Calculated properties

- amorphous S-Se-Ge (19 at.% Se and 14 at.% Ge, balance S): r²SCAN+rVV10 (remark: a learned potential made the glass; this method failed its lab check; its conductivities tend to be low) Allen-Feldman thermal conductivity at 300 K 0.135 W/m·K, thermal diffusivity D at T = 300 K 0.104 mm²/s
- amorphous Ge23Te66Se11: r²SCAN+rVV10 (remark: a learned potential made the glass; this method failed its lab check; its conductivities tend to be low) Allen-Feldman thermal conductivity at 300 K 0.126 W/m·K, thermal diffusivity D at T = 300 K 0.109 mm²/s
- amorphous Si0.299C0.377N0.325:H (23 at.% H, 2.001 g/cc): r²SCAN+rVV10 (remark: a learned potential made the glass; this method failed its lab check; its conductivities tend to be low) Allen-Feldman thermal conductivity at 300 K 0.769 W/m·K, thermal diffusivity D at T = 300 K 0.446 mm²/s
- amorphous zirconium lanthanum oxide (La/(Zr+La) = 0.3): r²SCAN+rVV10 (remark: a learned potential made the glass; this method failed its lab check; its conductivities tend to be low) Allen-Feldman thermal conductivity at 300 K 0.886 W/m·K, thermal diffusivity D at T = 300 K 0.373 mm²/s
- amorphous titanium bismuth lead oxide (Bi/(Ti+Bi+Pb) = 0.2, Pb/(Ti+Bi+Pb) = 0.15): r²SCAN+rVV10 (remark: a learned potential made the glass; this method failed its lab check; its conductivities tend to be low) Allen-Feldman thermal conductivity at 300 K 0.755 W/m·K, thermal diffusivity D at T = 300 K 0.323 mm²/s
- amorphous Se-As-Ga-Ge (28 at.% As, 12 at.% Ga and 11 at.% Ge, balance Se): r²SCAN+rVV10 (remark: a learned potential made the glass; this method failed its lab check; its conductivities tend to be low) Allen-Feldman thermal conductivity at 300 K 0.180 W/m·K, thermal diffusivity D at T = 300 K 0.125 mm²/s
- amorphous Al61Si23Y16 oxide: r²SCAN+rVV10 (remark: a learned potential made the glass; this method failed its lab check; its conductivities tend to be low) Allen-Feldman thermal conductivity at 300 K 1.04 W/m·K, thermal diffusivity D at T = 300 K 0.470 mm²/s
- amorphous Ge-Se-Ga (31 at.% Se and 30 at.% Ga, balance Ge): r²SCAN+rVV10 (remark: a learned potential made the glass; this method failed its lab check; its conductivities tend to be low) Allen-Feldman thermal conductivity at 300 K 0.306 W/m·K, thermal diffusivity D at T = 300 K 0.190 mm²/s
- amorphous Zr-Ge-Te-O (cation ratio Zr:Ge:Te = 90:5:5): r²SCAN+rVV10 (remark: a learned potential made the glass; this method failed its lab check; its conductivities tend to be low) Allen-Feldman thermal conductivity at 300 K 1.01 W/m·K, thermal diffusivity D at T = 300 K 0.406 mm²/s
- amorphous Si0.579C0.126N0.295:H (5 at.% H, 2.424 g/cc): r²SCAN+rVV10 (remark: a learned potential made the glass; this method failed its lab check; its conductivities tend to be low) Allen-Feldman thermal conductivity at 300 K 0.881 W/m·K, thermal diffusivity D at T = 300 K 0.490 mm²/s
- amorphous silicon strontium titanium aluminum oxide (Sr/(Si+Sr+Ti+Al) = 0.24, Ti/(Si+Sr+Ti+Al) = 0.22, Al/(Si+Sr+Ti+Al) = 0.19): r²SCAN+rVV10 (remark: a learned potential made the glass; this method failed its lab check; its conductivities tend to be low) Allen-Feldman thermal conductivity at 300 K 0.763 W/m·K, thermal diffusivity D at T = 300 K 0.376 mm²/s
- amorphous Si61La34Al5 oxynitride with 19% N: r²SCAN+rVV10 (remark: a learned potential made the glass; this method failed its lab check; its conductivities tend to be low) Allen-Feldman thermal conductivity at 300 K 0.679 W/m·K, thermal diffusivity D at T = 300 K 0.341 mm²/s
- amorphous B0.932N0.068:H (27 at.% H, 1.881 g/cc): r²SCAN+rVV10 (remark: a learned potential made the glass; the alloy has partly unmixed; this method failed its lab check; its conductivities tend to be low) Allen-Feldman thermal conductivity at 300 K 0.933 W/m·K, thermal diffusivity D at T = 300 K 0.406 mm²/s
- amorphous B68Na17P15 oxide: r²SCAN+rVV10 (remark: a learned potential made the glass; this method failed its lab check; its conductivities tend to be low) Allen-Feldman thermal conductivity at 300 K 0.677 W/m·K, thermal diffusivity D at T = 300 K 0.357 mm²/s
- amorphous silicon aluminum phosphorus oxide (Al/(Si+Al+P) = 0.32, P/(Si+Al+P) = 0.23): r²SCAN+rVV10 (remark: a learned potential made the glass; this method failed its lab check; its conductivities tend to be low) Allen-Feldman thermal conductivity at 300 K 0.886 W/m·K, thermal diffusivity D at T = 300 K 0.490 mm²/s
- amorphous HfLaSiON (18.6 at.% Hf, 14.5 at.% La, 4.1 at.% Si, 54.7 at.% O and 8.2 at.% N): r²SCAN+rVV10 (remark: a learned potential made the glass; this method failed its lab check; its conductivities tend to be low) Allen-Feldman thermal conductivity at 300 K 0.706 W/m·K, thermal diffusivity D at T = 300 K 0.315 mm²/s
- amorphous HfSiO4: r²SCAN+rVV10 (remark: a learned potential made the glass; this method failed its lab check; its conductivities tend to be low) Allen-Feldman thermal conductivity at 300 K 0.585 W/m·K, thermal diffusivity D at T = 300 K 0.288 mm²/s
- amorphous Te-Ge-Ga (14 at.% Ge and 8 at.% Ga, balance Te): r²SCAN+rVV10 (remark: a learned potential made the glass; this method failed its lab check; its conductivities tend to be low) Allen-Feldman thermal conductivity at 300 K 0.128 W/m·K, thermal diffusivity D at T = 300 K 0.112 mm²/s
- amorphous Si0.056C0.944:H (11 at.% H, 2.723 g/cc): r²SCAN+rVV10 (remark: a learned potential made the glass; this method failed its lab check; its conductivities tend to be low) Allen-Feldman thermal conductivity at 300 K 1.69 W/m·K, thermal diffusivity D at T = 300 K 0.839 mm²/s
- amorphous Hf76La19Si5 oxide: r²SCAN+rVV10 (remark: a learned potential made the glass; this method failed its lab check; its conductivities tend to be low) Allen-Feldman thermal conductivity at 300 K 0.806 W/m·K, thermal diffusivity D at T = 300 K 0.327 mm²/s
- amorphous Ta70Hf17Ti13 oxide: r²SCAN+rVV10 (remark: a learned potential made the glass; this method failed its lab check; its conductivities tend to be low) Allen-Feldman thermal conductivity at 300 K 0.697 W/m·K, thermal diffusivity D at T = 300 K 0.308 mm²/s
- amorphous Si57Al43 oxynitride with 10% N: r²SCAN+rVV10 (remark: a learned potential made the glass; this method failed its lab check; its conductivities tend to be low) Allen-Feldman thermal conductivity at 300 K 1.08 W/m·K, thermal diffusivity D at T = 300 K 0.531 mm²/s
- amorphous S-Ge-Si (21 at.% Ge and 18 at.% Si, balance S): r²SCAN+rVV10 (remark: a learned potential made the glass; this method failed its lab check; its conductivities tend to be low) Allen-Feldman thermal conductivity at 300 K 0.220 W/m·K, thermal diffusivity D at T = 300 K 0.162 mm²/s
- amorphous SiYON (25.4 at.% Si, 16.2 at.% Y, 25.1 at.% O and 33.3 at.% N): r²SCAN+rVV10 (remark: a learned potential made the glass; this method failed its lab check; its conductivities tend to be low) Allen-Feldman thermal conductivity at 300 K 0.843 W/m·K, thermal diffusivity D at T = 300 K 0.400 mm²/s
- amorphous ZrHfON (28 at.% Zr, 10.4 at.% Hf, 31.4 at.% O and 30.2 at.% N): r²SCAN+rVV10 (remark: a learned potential made the glass; this method failed its lab check; its conductivities tend to be low) Allen-Feldman thermal conductivity at 300 K 0.911 W/m·K, thermal diffusivity D at T = 300 K 0.382 mm²/s
- amorphous SiAlON (35 at.% Si, 5.2 at.% Al, 23.3 at.% O and 36.4 at.% N): r²SCAN+rVV10 (remark: a learned potential made the glass; this method failed its lab check; its conductivities tend to be low) Allen-Feldman thermal conductivity at 300 K 1.28 W/m·K, thermal diffusivity D at T = 300 K 0.622 mm²/s
- amorphous Si46H27C14N13 at 2.032 g/cm³: r²SCAN+rVV10 (remark: a learned potential made the glass; this method failed its lab check; its conductivities tend to be low) Allen-Feldman thermal conductivity at 300 K 0.577 W/m·K, thermal diffusivity D at T = 300 K 0.342 mm²/s
- amorphous Hf66Zr34 oxide: r²SCAN+rVV10 (remark: a learned potential made the glass; this method failed its lab check; its conductivities tend to be low) Allen-Feldman thermal conductivity at 300 K 0.873 W/m·K, thermal diffusivity D at T = 300 K 0.347 mm²/s
- amorphous aluminum phosphorus boron oxide (P/(Al+P+B) = 0.3, B/(Al+P+B) = 0.21): r²SCAN+rVV10 (remark: a learned potential made the glass; this method failed its lab check; its conductivities tend to be low) Allen-Feldman thermal conductivity at 300 K 0.826 W/m·K, thermal diffusivity D at T = 300 K 0.424 mm²/s
- amorphous zinc silicon germanium oxide (Si/(Zn+Si+Ge) = 0.3, Ge/(Zn+Si+Ge) = 0.13): r²SCAN+rVV10 (remark: a learned potential made the glass; this method failed its lab check; its conductivities tend to be low) Allen-Feldman thermal conductivity at 300 K 0.652 W/m·K, thermal diffusivity D at T = 300 K 0.280 mm²/s
- amorphous Ge-Se-Si-Te (34 at.% Se, 15 at.% Si and 5 at.% Te, balance Ge): r²SCAN+rVV10 (remark: a learned potential made the glass; this method failed its lab check; its conductivities tend to be low) Allen-Feldman thermal conductivity at 300 K 0.214 W/m·K, thermal diffusivity D at T = 300 K 0.147 mm²/s
- amorphous C43B38Si19 at 2.527 g/cm³: r²SCAN+rVV10 (remark: a learned potential made the glass; this method failed its lab check; its conductivities tend to be low) Allen-Feldman thermal conductivity at 300 K 1.50 W/m·K, thermal diffusivity D at T = 300 K 0.686 mm²/s